DFT results

crystal & symmetry & method & result \\
\hline
GeHfIn4O14Si2 & Cm & DFT-r2SCAN & average bond length from Ge to its 4 closest atoms 1.764 Å; average bond length from Hf to its 4 closest atoms 1.941 Å \\
Ge3N4O2Ti & P1 & DFT-PBEsol & average bond length from Ge to its 4 closest atoms 1.832 Å \\